Simulation summary

At the mBJ level, In2GaAs3 in Imm2, No. 44 ((001) in-plane biaxial strain of +2%, no out-of-plane cell relaxation) shows a calculated band gap Eg of 0.28 eV.